DFT results

Compound; System; Method; Remark; Average Si-C back-bond ICOHP before surface modification (bonds that stay intact, surface Si that receives 1 added F) [eV]; Mean ICOHP of remaining silicon–carbon back bonds after the modification at surface Si attached to 1 added F [eV]
fully Si–OH terminated 4H-SiC(0001) (one OH per top Si) after F replaces 1.0 × 10¹⁴ OH per cm²; A = 0.98 nm² per surface cell; r²SCAN+rVV10; "from a provisional projection; on the hexagonally stacked one of this polytype's two terraces; the starting surface has a lower form"; -7.24; -7.42